At the WC level, Ga3AlBAs5 (Cm) (remark: doubtful: it includes the strain energy of another functional's geometry) shows a formation energy of -0.19 eV/atom.
At the DFT-PBEsol level, a neutral Mg vacancy in Ca2MgZn3 (P63/mmc) (36-atom cell, from the pure elements) shows a formation energy of 1.22 eV.
According to r²SCAN+rVV10, a mercury-on-gold substitution (12-fold site) in Au7Cu2 (P-62m) (site fraction 1/21) has a density of states within about 0.4 eV of the Fermi level of 0.291 states/eV per atom.
According to DFT-PBEsol, an oxygen-on-nitrogen substitution (next to 2 Al and 2 Ga) in Ga2Al2NP3 (Pm) (site fraction 1/4) has a substitution energy of -1.70 eV.
According to DFT-HSE06, the (11-20) surface of ScInS2 (P63/mmc) (5.5-Å-thick slab) has a surface energy of 0.62 J/m2.
At the DFT-HSE06 level, the (001) surface of La5YIn6 (Immm) (8.2-Å-thick slab) shows a computed band gap of 0.00 eV.
At the vdW-DF-cx level, a lead-on-tin substitution in Ga5AlSn (P4/mmm) (site fraction 1/4) (remark: doubtful: it includes the strain energy of another functional's geometry) shows a substitution energy of 0.21 eV.
At the DFT (LDA) level, Sn substituting for B in KBH4 (P42/nmc) (1 in 8) (remark: doubtful: the moment doesn't fit the electron count, so bands are partly filled on this k-mesh) shows a computed widest gap near the Fermi level of 2.894 eV and a computed gap between filled and empty levels of 0.000 eV.
At the DFT-PBEsol level, neutral platinum on the palladium site in Pt2PdAl (P4/mbm) (32-atom host supercell, chemical potentials taken from the elemental phases) shows a formation energy of 0.04 eV.
At the DFT-PBEsol level, a (10-10) film of IrPt2 (about 12 Å thick ({211} on the underlying cubic axes), with Ni for the outermost Pt) shows a work function of 5.18 eV.
At the r²SCAN+rVV10 level, a 2D form of Ta2W2MoS10 shows an electron affinity of 5.67 eV.
According to DFT-HSE06, the (11-20) surface of TaNbC2 (R3m) (6.2 Å film) has a work function of 3.84 eV.
At the DFT-r2SCAN level, Ca3MgF8 (Immm) shows an elastic Debye temperature of 397.1 K.
At the DFT-PBEsol level, the (001) surface of TaNb3O8 (Immm) (7.0 Å film) shows a work function of 4.55 eV.
According to DFT-r2SCAN, Mo3W (Fm-3m) has a density of 12.46 g/cm³, a mean distance to the nearest neighbour of 2.733 Å, a lattice constant a of 6.311 Å, a mean distance from Mo to its 8 nearest neighbours of 2.733 Å and a mean distance from W to its 8 nearest neighbours of 2.733 Å.
At the DFT-HSE06 level, Co6BSn2 (Fm-3m) (remark: doubtful: the run may have ended in a false, metastable or unconverged electronic or spin state) shows a magnetic moment of 0.74 μB/atom.
At the PBEsol+D3(BJ) level, a sheet of In2Ga2Se3Te (Pm) (2 layers) (remark: doubtful) shows an ionization potential of 5.31 eV.
At the DFT-PBEsol level, a neutral vacant molybdenum site in WMoSi2 (P4mm) (32-atom host supercell, chemical potentials taken from the elemental phases) shows a formation energy of 3.78 eV.
At the GAM level, a neutral vacant palladium site in IrPt6Pd (P4/mmm) (32-atom host supercell, chemical potentials taken from the elemental phases) (remark: doubtful: it includes the strain energy of another functional's geometry) shows a formation energy of 1.13 eV.
According to AM05, a neutral vacant cadmium site (next to 3 Se and 1 Te) in MgCd4Se2Te3 (Cm) (30-atom supercell) (remark: doubtful: the moment doesn't fit the electron count, so bands are partly filled on this k-mesh) has a net spin moment of the cell of 0.683 μB and a largest spin moment on one atom of 0.108 μB.
At the DFT-PBEsol level, V10Co (C2/m) shows a bulk modulus of 206 GPa.
According to PBEsol+D3, a sheet of Sn5S2Se8 (C2/m) (1 layer) has an ionization potential of 6.12 eV.
At the BLYP level, Ti2Mn2Co2SnGe (P-4m2) (remark: doubtful: it includes the strain energy of another functional's geometry) shows an energy of mixing from TiMnCoGe and TiMnCoSn in the F-43m structure of 16.05 meV/atom.
At the DFT-r2SCAN level, a neutral vacant vanadium site in Mg3VO4 (Pm-3m) (32-atom supercell) (remark: doubtful: the moment doesn't fit the electron count, so bands are partly filled on this k-mesh) shows a computed widest gap near the Fermi level of 2.139 eV and a computed gap between filled and empty levels of 0.000 eV.
At the DFT-r2SCAN level, neutral antimony on the phosphorus site (site 1 of 3) in GaAlPSb (P3m1) (48-atom host supercell, chemical potentials taken from the elemental phases) shows a formation energy of 0.55 eV.
According to DFT-PBEsol, Ba2SrAg3O6 (C2/m) (remark: doubtful: it relaxed to a cell whose proportions differ from the given one's by over 8%) has a bulk modulus of 99 GPa.
At the sX-LDA level, the (10-10) surface of Al2O3 (P63/mmc) (10.5-Å-thick slab) shows a computed smallest direct gap of 3.925 eV. When bulk Al2O3 (α, R-3c) is measured, the band gap is 8.8 eV (direct).
At the HISS level, a sheet of LiTlCl4 (C2/m) (2 layers) (remark: doubtful) shows a hole mass (harmonic mean over directions) of 1.473 m_e.
At the WC level, CaCo2N2 (I4/mcm) shows a formation energy of -0.55 eV/atom.
At the SG4 level, a cadmium-on-palladium substitution in Pt5Pd (P4/mmm) (site fraction 1/4) (remark: doubtful: it includes the strain energy of another functional's geometry) shows a substitution energy of -0.68 eV.
At the PET-OMat-S (machine-learned potential) level, the (11-20) surface of La4Te3S (R-3m) (4.4-Å-thick slab) shows a surface energy of 0.69 J/m2.
According to PET-OMAD-S (machine-learned potential), a hafnium-on-zirconium substitution in MgZrRhCu (F-43m) (site fraction 1/8) has a substitution energy of -0.04 eV.